Q: What does OFR2 give for LaRuAl (C2/m) (remark: doubtful: it includes the strain energy of another functional's geometry)?
A: The E_form is -0.47 eV/atom.

Q: What does TM give for KInSe2 (I-42d)?
A: The E_form is -0.90 eV/atom.

Task: estimate the DFT-r2SCAN result for Sn4S2SeTe (R3m).
Answer: E_form -0.35 eV/atom

Task: estimate the DFT-r2SCAN result for Co6InO8 (Fm-3m).
Answer: E_form -1.11 eV/atom

Q: What does SCAN+rVV10 give for Pb7Se6Te (R3m) (remark: doubtful: it includes the strain energy of another functional's geometry)?
A: The E_form is -0.33 eV/atom.

Q: What does DFT-PBEsol give for Ge3Pb4C5 (P3m1)?
A: The E_form is 0.96 eV/atom.

Q: What does DFT-PBEsol give for ScMn2Al5 (I4/mmm)?
A: The E_form is -0.36 eV/atom.

Task: estimate the MS1 result for NaLi2MoF6 (R-3) (remark: doubtful: it includes the strain energy of another functional's geometry).
Answer: E_form -2.68 eV/atom

Q: What does DFT-r2SCAN give for KAgF2 (Pmma)?
A: The E_form is -2.00 eV/atom.

Q: What does mBEEF give for Zr3Ta5Si8 (Pm) (remark: doubtful: it includes the strain energy of another functional's geometry)?
A: The E_form is -0.51 eV/atom.

Task: estimate the DFT-PBEsol result for Li2MoSe4 (Fd-3m).
Answer: E_form -0.56 eV/atom

Task: estimate the DFT-PBEsol result for ErCu2As2 (P-3m1).
Answer: E_form -0.60 eV/atom